Simulation summary

* scandium hafnium nitride ScHf₃N₂ [#164]: revTPSS net magnetic moment 0.00 μB/atom
* Sc2SiO5 [C2/c]: DFT-HSE06 net magnetic moment 0.00 μB/atom
* Ti-Ta-Pt compound Ti₂TaPt₅ [#123]: DFT-r2SCAN (remark: the magnetic order is undecided) net magnetic moment 0.00 μB/atom
* Bi₁₅Ba₂₄SbO₆₄ [#160]: DFT-r2SCAN net magnetic moment 0.00 μB/atom
* gold indium selenide AuIn₅Se₈ [#111]: r2SCAN+rVV10 net magnetic moment 0.00 μB/atom
* calcium cadmium zinc sulfide Ca₂CdZnS₄ [#121]: DFT-r2SCAN net magnetic moment 0.00 μB/atom
* ScAl3N4 [Pm]: r2SCAN+rVV10 net magnetic moment 0.00 μB/atom
* La-Pd-Cd compound La₂Pd₃Cd [#26]: DFT-r2SCAN net magnetic moment 0.00 μB/atom
* barium titanium niobium oxide Ba₂₄TiNb₁₅O₆₄ [#160]: DFT-r2SCAN (remark: the magnetic order is undecided) net magnetic moment 0.01 μB/atom
* Mg5Pd2 [P63/mmc]: DFT-r2SCAN net magnetic moment 0.00 μB/atom
* cupric chromate (CuCrO₄) [#63]: DFT-PBEsol net magnetic moment 0.17 μB/atom
* IrCd₁₅O₈Te₈ [#1]: DFT-r2SCAN net magnetic moment 0.00 μB/atom
* ruthenium phosphide Ru₃P₂ [#147]: DFT-r2SCAN net magnetic moment 0.00 μB/atom
* indium tungsten oxide InWO₄ [#2]: r2SCAN+rVV10 net magnetic moment 0.00 μB/atom
* HgSb₂O₆ [#162]: DFT-r2SCAN net magnetic moment 0.00 μB/atom
* scandium platinum silicide Sc₂Pt₃Si₅ [#36]: DFT-r2SCAN net magnetic moment 0.00 μB/atom
* Pb2Sb2O7 [Ima2]: DFT-HSE06 net magnetic moment 0.00 μB/atom
* KNaTe [Pnma]: HSE06+D3 net magnetic moment 0.00 μB/atom
* CaRhSi3 [I4mm]: DFT-PBEsol net magnetic moment 0.00 μB/atom
* ordered In₀.₁₂₅Al₀.₈₇₅N [#8]: DFT-HSE06 net magnetic moment 0.00 μB/atom
* U-Ru-In compound U₂Ru₅In [#55]: DFT-r2SCAN net magnetic moment 0.00 μB/atom
* cerium iron carbide Ce₃FeC₃ [#63]: DFT-r2SCAN net magnetic moment 0.42 μB/atom
* FeSi₁₇N₂₄ [#6]: DFT-r2SCAN net magnetic moment 0.00 μB/atom
* Si₂Se [#63]: r2SCANh net magnetic moment 0.00 μB/atom
* α-VSr₂O₄: DFT-r2SCAN (remark: the magnetic order is undecided) net magnetic moment 0.14 μB/atom
* Al8SnO14 [Pmc21]: DFT-r2SCAN net magnetic moment 0.00 μB/atom
* Zr₅O₂N [#15]: DFT-r2SCAN net magnetic moment 0.00 μB/atom
* Fe-Ni-Zn compound Fe₄Ni₅Zn [#12]: DFT-r2SCAN net magnetic moment 1.47 μB/atom
* Sm4RhCu3 [Pmm2]: DFT-r2SCAN (remark: 4f moments left out) net magnetic moment 0.00 μB/atom
* gold hafnium oxide AuHf₇O₁₆ [#1]: DFT-r2SCAN (remark: the magnetic order is undecided) net magnetic moment 0.04 μB/atom
* hafnium gallium carbide Hf₃GaC₂ [#194]: DFT-PBEsol net magnetic moment 0.00 μB/atom
* In₃₂O₄₇S [#5]: r2SCANh net magnetic moment 0.00 μB/atom